crystal, space group, case, theory, remark, result
amorphous GaZnO_x (Ga/Zn = 1/5), -, "O atom (of a hydroxyl; neighbours Zn at 1.99 Å (which has 4 O), Zn at 2.03 Å (4 O), Zn at 2.31 Å (5 O); H at 0.966 Å; 0.97 Å from the defect) at an O vacancy holding two H (charge +2; as one H on metal and a hydroxyl; the missing O was bonded to 4 Zn; nearest metals Zn at 1.9 Å, Zn at 1.9 Å, Zn at 2.3 Å, Zn at 2.9 Å and Zn at 3.1 Å)", LAK ΔSCF on r2SCAN geometries, "a learned potential made the glass; without the cell's charged background, about 0.2 eV higher per unit of positive charge", O 1s binding energy relative to the average for oxygen in the defect-free film 1.53 eV
Si diffusion in bulk bcc W, -, -, r2SCAN meta-GGA, this method missed its lab check, Q (formation + migration) 5.25 eV
ZnO, -, "N_O–Ag_Zn, q = +3, S = 1/2, approximate Cs symmetry", r2SCAN on HSE06 geometries, -, integrated spin density summed over all Ag sites -0.03 electrons; integrated spin density summed over all N sites 0.74 electrons; integrated spin density summed over all O sites 0.27 electrons; integrated spin density summed over all Zn sites 0.02 electrons
single Zn adatom on clean tetragonal W2N(001) (β-Mo2N structure), -, -, rev-vdW-DF2, "the same calculation in r2SCAN+rVV10 missed its lab check on metal adatoms; the surface is metastable, as it has a lower form", "adatom adsorption energy E_ads (gas-phase atom as zero, negative if bound) -1.589 eV"
reaction Zr(CH3O)(MeCp)2(CH3)* → Zr(CH3O)(MeCp)(CH3)* + (MeCp)* on Al-terminated D023-ZrAl3(110), -, -, r2SCAN+rVV10//rev-vdW-DF2, this method puts whole depositions too far uphill, ΔEr (each adsorbed species calculated separately) -0.76 eV
ferroelectric orthorhombic HfO2, -, "Y_Hf–Ta_Hf, lowest formation energy configuration for each q", HSE06 hybrid DFT, the supercell may bias an open shell's anisotropy; not checked against measurements, "change in charged-state formation energy at EF = VBM, q = +1, hydrostatic ΔV/V = -1.5% 82 meV; change in charged-state formation energy at EF = VBM, q = +1, hydrostatic ΔV/V = +1.5% -90 meV; E_form(ε_biax = -2%) − E_form(ε_biax = 0), (001) plane, q = +1, EF = EV 125 meV; E_form(ε_biax = +2%) − E_form(ε_biax = 0), (001) plane, q = +1, EF = EV -152 meV; ΔE^f (q = +1, EF = Ev, σ ∥ [100], ε = -1%) -1 meV; ΔE^f (q = +1, EF = Ev, σ ∥ [100], ε = +1%) -10 meV"
clean AlAs(001)-c(4×4)β surface, -, "reaction In(CH3)3(g) → In(CH3)2* + CH3* (dissociative adsorption) at the two atoms of one dimer (bare As and bare As), middle dimer in the block, 1.28 nm² in-plane cell", r2SCAN+rVV10, other bonds change too; the saddle covers only part of the step, change in zero-point energy from the adsorbed initial state to the transition state 0.02 eV; ZPE(TS) − ZPE(separated reactants) 0.03 eV
Ta at the coincidence interface of Rh(111) with bcc Ta(110), -, "one solute atom per 0.75 nm², with Ta strained -0.4% and -2.4% to fit a 6:5 surface-cell match at 19.5° rotation", RPBE, "not checked against measurements; an idealized interface, with no sites tried inside the Ta", "lowest segregation energy, referenced to a substitutional site in bulk Rh (negative values favour segregation) 0.05 eV"
isolated slab with 8 metal-atom layers built from bulk P42/nmc Hf0.5Zr0.5O2 in the (110) orientation, -, "indexed with a = 3.6 Å, b = 3.6 Å, c = 5.2 Å, alternating Hf/Zr layers, coverage of 2 H2O per 26 Å² surface cell on each side", r2SCAN+rVV10, not checked against measurements; the bare film is only metastable; it may have no barrier to the lower form; sensitive to the arrangement of H; only metastable, "Δ(E_vac − E_VBM) relative to the bare film (bulk VBM, mean of the two faces) -1.96 eV"
CH3CH2CH2C* → CH3CH2CHC* + H* on Rh(100), -, -, rev-vdW-DF2, -, "carbon-hydrogen distance in the activated complex (bond being broken) 1.61 Å; magnitude of the imaginary frequency at the transition state in the rigid-slab approximation 799 1/cm; q_ads(TS), net Bader charge -0.31 e; zero-point energy correction to the forward activation energy -0.13 eV"
amorphous InGaO_x (In/Ga = 1/5), -, "O atom (bonded to 1 In and 2 Ga; 2.73 Å from the defect) at an O vacancy holding one H (charge -1; as H on metal; the missing O was bonded to 3 Ga; nearest metals Ga at 1.8 Å, Ga at 1.8 Å, Ga at 2.0 Å, Ga at 3.3 Å and Ga at 3.6 Å)", r2SCAN meta-GGA, "not checked against measurements; a learned potential made the glass; metals trap two of the electrons, and in HSE06 such forms are almost never as stable as charge +1; without the cell's charged background, about 0.2 eV higher per unit of positive charge; with the core hole its sign may differ", initial-state O 1s core-level shift (CLS) from the mean O binding energy in the defect-free film -0.16 eV; defect-induced initial-state shift in the O 1s binding energy of the same atom 0.02 eV
beta-Si3N4, -, "Ti_Si–P_Si, charge 0, spin 1/2, about C1 symmetry, nucleus: Si with 4 N at 1.67 to 1.76 Å, 2.95 Å from the atom with the most spin", HSE06 hybrid DFT, the isotropic part lacks core polarization, isotropic part of the ²⁹Si hyperfine tensor -22.8 MHz; anisotropic HF interaction constant b for ²⁹Si (defined by A∥ = a + 2b) -0.88 MHz
amorphous InGaZnO4 (cooled at 270 K/ps), -, "O vacancy holding one H (charge 0; as H on metal; the missing O was bonded to 2 In and 1 Ga; nearest metals In at 2.0 Å, In at 2.1 Å, Ga at 2.2 Å, Ga at 3.4 Å and In at 3.5 Å)", HSE06 on r2SCAN geometries, not checked against measurements; a learned potential made the glass; the structure isn't a minimum in HSE06; this form is never the stable one in HSE06, "rms width of the whole ESR spectrum from In, Ga and H hyperfine coupling 324.7 mT; rms width of the whole ESR spectrum from In, Ga and H hyperfine coupling with the dominant nucleus omitted 87.4 mT; fractional spin participation ratio in a supercell of approximately 170 atoms 0.049"
GaN, -, "P_N–Li_Ga, charge +1, spin 1/2, about C1 symmetry, nucleus: N with 1 P at 1.75 Å, 2 Ga at 1.99 to 2.00 Å and 1 Li at 2.00 Å, 1.75 Å from the atom with the most spin", r2SCAN on HSE06 geometries, this charge is never the stable one, e²Qq/h (¹⁴N) 3.05 MHz; net spin within the atom's Voronoi cell 0.058 electrons
Ta, "Im-3m, #229", "interstitial C at the 1/2⟨111⟩ 71° mixed dislocation, b = 1/2⟨111⟩, ξ ∥ ⟨111⟩, (110) glide plane, defect repeated periodically every 8.5 Å along the line", DFT (PBEsol), -, "bulk value of the shortest C bond length 2.04 Å; net charge on the carbon atom from Löwdin population analysis, in the bulk -0.65 e"
amorphous In-Ga-Zn oxide (In:Ga:Zn = 2:3:1), -, "O atom (bonded to 1 In, 2 Ga and 1 Zn; 2.84 Å from the defect) at an O vacancy (charge 0; the missing O was bonded to 1 In and 2 Ga; nearest metals Ga at 1.6 Å, In at 1.7 Å, Ga at 2.8 Å, Ga at 3.2 Å and Ga at 3.6 Å)", HSE06 on r2SCAN geometries, such values missed their lab check; a learned potential made the glass; includes a lasting rearrangement of the glass, C_Q(¹⁷O) 2.31 MHz
a-In–Ga–Zn–O with cation ratio In:Ga:Zn = 3:2:1, -, "Zn atom (bonded to 4 O at 1.94 to 2.12 Å), quenched, defect-free, sample ID 3", r2SCAN meta-GGA, "such values missed their lab check; a learned potential made the glass; the sign means little, as η is near 1", ⁶⁷Zn NQCC (C_Q) -24.2 MHz; asymmetry parameter η of the electric field gradient tensor 0.95
H/Ge(100)-(2×1) at 1 ML coverage (one H on each dimerized Ge), -, "band of the C-C stretch of CH3 bonded to C (mixed with the rock of CH3 bonded to C; N-C stretch of CH2 bonded to C and N; the lower in wavenumber of 2 such; 3 modes per cell) at the reacting site after the step Ge-H* + Hf(NEtMe)4 → Ge-Hf(NEtMe)3* + HNEtMe, 1.3 nm² supercell", rev-vdW-DF2, the product may have lower forms, harmonic band position averaged over modes with intensities as weights 875 1/cm
a-In–Ga–Zn–O with cation ratio In:Ga:Zn = 5:1:6, -, "O atom (bonded to 1 In, 1 Ga and 2 Zn at 1.89 to 2.20 Å), quenched, defect-free, sample ID 7", r2SCAN meta-GGA, such values missed their lab check; a learned potential made the glass, C_Q(¹⁷O) -1.92 MHz; asymmetry parameter η of the electric field gradient tensor 0.31
SiHI2–H bond-breaking step SiH2I2* → SiHI2* + H* on Si-terminated Mo3Si(110) with 3.0 CO nm⁻² preadsorbed, -, 1.35 nm² surface supercell, harmonic transition-state theory on optB88-vdW//rev-vdW-DF2, the same calculation in rev-vdW-DF2 missed its lab check on clean surfaces' barriers, "log10(k_rev/s⁻¹) at 300 °C, per site at unit coverages 9.3; log10(sr) at 300 °C, with sr the reactive sticking coefficient without blocking by the layer 0.0"
zb-ZnO:Sc with Sc on 8.33% of cation sites and compensating cation vacancies on 4.17%, -, "fully relaxed Zn42Sc4O48 supercell, one special quasi-random structure", r2SCAN+rVV10, -, volume per cation 23.41 Å^3
the reaction CH3CH(CH3)OH* → CH3C(CH3)OH* + H* on Ir(111) precovered with 1.9 (EtCp) per nm², -, 1.61 nm² cell, harmonic transition-state theory on r2SCAN+rVV10//rev-vdW-DF2, "the same calculation in rev-vdW-DF2 missed its lab check on clean surfaces' barriers; may be too fast, as any rise to the separated fragments isn't counted", log10(kf/s⁻¹) at 200 °C 5.5; log10(kf/s⁻¹) at 300 °C 6.8; log10(kf/s⁻¹) at 400 °C 7.7
bare (100) face of TiN, -, "N atom (in C2H6N; bonded to 2 C, and to Ti of the surface) of the adsorbed product of the step Zr(NMe2)4 → Zr(NMe2)3* + NMe2*, coverage = 0.86/nm2", PBEsol ΔSCF on r2SCAN+rVV10 geometries, "its lab check passed, but had no case like this; the program warned about the relaxation's electronic state; the product may have lower forms; the hole is probably overscreened in this small cell", "N 1s binding energy (referenced to the Fermi level, calibrated to one measured line) 398.06 eV; N 1s binding energy shift relative to the substrate peak 0.62 eV"
amorphous In-Ga-Zn oxide (In:Ga:Zn = 4:2:3), -, "Zn atom (neighbours O at 1.88, 2.12 and 2.12 Å; H at 1.57 Å; nearest metal In at 2.83 Å; 1.57 Å from the defect) at an O vacancy holding one H (charge 0; as H on metal; the missing O was bonded to 3 In and 1 Zn; nearest metals In at 1.9 Å, In at 2.4 Å, Zn at 2.5 Å, In at 2.6 Å and Zn at 3.6 Å)", LAK on r2SCAN geometries, a learned potential made the glass; it may ionize in a larger cell; this form is never the stable one in HSE06, site-projected s spin magnetisation (PAW sphere) 0.012 electrons; np↑ − np↓ within the atomic PAW sphere 0.008 electrons; l = 2 spin population in the atom's PAW augmentation sphere 0.008 electrons
the aqueous equilibrium [Ga(H2O)6]³⁺ + C6H18N4 ⇌ [Ga(C6H19N4)(OH)(H2O)2]³⁺ + 3 H2O, -, "ligand, in any protonation state: triethylenetetramine", r2SCAN-D4/SMD//B3LYP-D4 with no outer waters, the same calculation in ωB97M-V/SMD missed its lab check; the method's mean absolute error on like measurements is 10.1 log units, log10 K_assoc at T = 25 °C 35.5
monoclinic Ga2O3, -, "Be_Ga–Al_Ga, charge 0, spin 1/2, on the Ga site with 4 O at a mean 1.84 Å and the Ga site with 6 O at a mean 2.00 Å, about C1 symmetry, nucleus: Al with 6 O at 1.88 to 2.00 Å, part of the defect, 4.68 Å from the atom with the most spin", r2SCAN on HSE06 geometries, -, e²qQ/h of ²⁷Al 2.17 MHz; net spin within the atom's Voronoi cell 0.000 electrons
the reaction Al(CH3CH(CH2)CH3)3* + Ni(tmeda)Cl2* → Al(CH3CH(CH2)CH3)3Cl* + Ni(tmeda)Cl* on Al-terminated Ni2Al3(10-11), -, tmeda: tetramethylethylenediamine, harmonic transition-state theory on optB88-vdW//rev-vdW-DF2, "the same calculation in rev-vdW-DF2 missed its lab check on barriers; the barrier may be far too high, as the path may not begin at the reactant's lowest pose; only an estimate, as no saddle converged", "200 °C forward rate constant per site at unit coverages, log10(k/s⁻¹) 10.4; 300 °C forward rate constant per site at unit coverages, log10(k/s⁻¹) 11.0; 400 °C forward rate constant per site at unit coverages, log10(k/s⁻¹) 11.4; log10(k_rev/s⁻¹) at 300 °C, per site at unit coverages 6.9"
aqueous cleavage of the Si-O bond of Si(OH)F2-OH by HO2⁻ (keeping its O-O bond), -, "with 3 extra explicit water molecules and 1 M etchant, via an associative route", r2SCAN-D4/SMD//B3LYP-D4, this method missed its lab check, largest free energy barrier at 25 °C measured from the reactants or any preceding on- or off-pathway minimum 82.5 kJ mol⁻¹; log10(k_Eyring/s⁻¹) per bond at 25 °C with 1 mol/L etchant -1.7
hydroxylated bixbyite In2O3(111) surface with 3.4 bridging OH groups per nm², -, "C atom (in C9H21O3Ti; bonded to H, O and 2 C; one of 3 alike) of the adsorbed product of the step O-H* + Ti(OiPr)4 → O-Ti(OiPr)3* + iPrOH, coverage = 0.56/nm2", r2SCAN on r2SCAN+rVV10 geometries, the product may have lower forms, "atoms-in-molecules (AIM) charge on C in the ground state 0.50 e; net Bader charge of the core-ionized carbon atom, core-hole charge included -0.59 e; increase in the adsorbate's Bader electron population with the core hole (an overestimate of the charge transfer) 0.15; initial-state ΔBE(C 1s) range across like atoms (max − min) 0.52 eV"
amorphous GaZnO_x (Ga/Zn = 1/1), -, "Zn atom (neighbours O at 1.97, 2.05, 2.17 and 2.49 Å; H at 1.63 Å; nearest metal Ga at 2.90 Å; 1.63 Å from the defect) at an O vacancy with one H 2.5 Å away (charge -1; as H on metal; the missing O was bonded to 1 Ga and 2 Zn; the metals nearest to the vacant site are Ga at 1.6 Å, Zn at 1.7 Å, Zn at 2.2 Å, Ga at 2.9 Å and Ga at 3.3 Å)", HSE06 on r2SCAN geometries, such values missed their lab check; a learned potential made the glass; metals trap two of the electrons, ⁶⁷Zn NQCC (C_Q) -26.8 MHz; asymmetry parameter η of the electric field gradient tensor 0.63
"Hf0.5Zr0.5O2 (orthorhombic, (100) orientation) on SiO2 (amorphous)", -, Hf atom (bonded to 6 O at 1.99 to 2.59 Å and 1 H at 2.03 Å; bonded to the added H; 0.8 Å into the orthorhombic Hf0.5Zr0.5O2 from the interface) at an O vacancy with added 2 H (charge +2; at the interface) in a stack, PBEsol ΔSCF on HSE06 geometries, atoms' shifts narrowly missed their lab check; one small model of the interface; the alloy is an ordered stand-in; the frozen core made Hf's shifts 21% too large in test molecules, Hf 4f core-level shift relative to the same atom in the defect-free structure 0.31 eV; ΔEB^initial(Hf 4f) vs. the same atom without the defect 0.40 eV; core-hole screening contribution to the Hf 4f shift with respect to the same atom in the absence of the defect -0.09 eV
amorphous Nb2O5, -, "reaction Nb-O + H2S → Nb-SH + H-O of one molecule with one Nb-O bond, at one 2.01 Å bond picked for a low transition state, with the attacked Nb bonded to 5 O, and the leaving O to 2 Nb at an angle of 151° to the bond", r2SCAN+rVV10, a learned potential made the glass; other bonds change too; the attacked bond doesn't fully break, "zero-point energy (ZPE) contribution to the transition state energy, referenced to the isolated molecule and the empty glass 0.03 eV; ZPE(products) − ZPE(free reactant molecule) − ZPE(empty glass) 0.17 eV"